Simulation summary

formula; space group; case; theory; computed electronic band gap [eV]
cubic Ta3V; Fm-3m; (110) surface plane, 4.5 Å film; PBEsol; 0.00